With r²SCAN, we obtain for Co2AgZn9 [P4/mmm] a density of states within about 0.4 eV of the Fermi level of 0.416 states/eV per atom. Calculations on Ni6AuAg3In2 [P3m1] with PBEsol yield a bulk modulus of 134 GPa.